Q: What does rev-vdW-DF2 give for solid Cu3(C9H15N2)3 (C9H15N2 has SMILES CC(C)c1cc(C(C)C)[n-]n1) (P21/c molecular crystal with 4 formula units in the primitive unit cell)?
A: The mean Cu-N bond length is 1.853 Å, the shortest intermolecular nitrogen–hydrogen contact distance is 2.54 Å, the shortest intermolecular carbon–hydrogen contact distance is 2.68 Å, the shortest intermolecular d(H···H) is 2.13 Å and the shortest intermolecular d(Cu···Cu) is 2.76 Å.